First-principles data

Q: What does PBEsol ΔSCF on r2SCAN+rVV10 geometries give for a surface Ru atom (bonded to H and 9 Ru, and to C of the adsorbate; 1.2 Å below the adsorbate-free surface's top heavy atom) beside the adsorbed product of the step Ru(EtCp)2 → C14H17Ru* + H* (Ru(EtCp)2 dissociates at a C-H bond of an ethyl's CH3) on O-precovered Ru(0001) (0.25 ML, hcp sites, 2×2) (coverage 0.99 per nm²) (remark: its lab check passed, but had no case like this; the product may have lower forms)?
A: The Ru 3d5/2 core-level binding energy (CLBE, Fermi-level reference, aligned to one measured peak) is 279.64 eV and the Ru 3d5/2 core-level shift with respect to the substrate line is -0.36 eV.

Task: estimate the RPBE ΔSCF on r2SCAN+rVV10 geometries result for a surface Ru atom (bonded to 6 Al and 4 Ru, and to C and O of the adsorbate; 0.1 Å above the adsorbate-free surface's top heavy atom; one of 2 alike) beside intact adsorbed Co(CO)3(NO) on bare, unpassivated (110) RuAl (coverage 1.00 per nm²) (remark: its lab check passed, but had no case like this; its calibration, in a metal, may not carry over; at best metastable, as a reacted form is lower).
Answer: Ru 3d5/2 core-level binding energy (CLBE, Fermi-level reference, aligned to one measured peak) 278.88 eV